DFT results

We ran PBE on ClNbSe [R3m] and found that its formation energy per atom is -1.1 eV atom⁻¹.

When RaBaReO4 [P4/nmm] is calculated with r2SCAN, the formation energy per atom is -2.4 eV atom⁻¹.

When Cr3Mn2Rh [P4/mmm] is calculated with r2SCAN, the formation energy per atom is -0.2 eV atom⁻¹.

We ran r2SCAN on K2LiYF6 [Fm-3m] and found that its formation energy per atom is -3.6 eV atom⁻¹.

We ran PBE on AlCrSc [Imma] and found that its formation energy per atom is -0.2 eV atom⁻¹.

When Cr2FeTe4 [C2/m] is calculated with PBE, the formation energy per atom is -0.1 eV atom⁻¹.

We ran r2SCAN+U on Br5CoFHf [P2_1] and found that its formation energy per atom is -1.6 eV atom⁻¹.

We ran r2SCAN on ThNH [F-43m] and found that its formation energy per atom is -1.5 eV atom⁻¹.

When B4MgNi2V3 [Pmmm] is calculated with PBE, the formation energy per atom is -0.6 eV atom⁻¹.

When Fe3Li4O8Ru [R-3m] is calculated with r2SCAN+U, the formation energy per atom is -1.8 eV atom⁻¹.

When Cl6FeMn [P1] is calculated with r2SCAN+U+rVV10, the formation energy per atom is -1.1 eV atom⁻¹.

When F6Mn2Na4O7P2 [P2/c] is calculated with r2SCAN+U, the formation energy per atom is -2.7 eV atom⁻¹.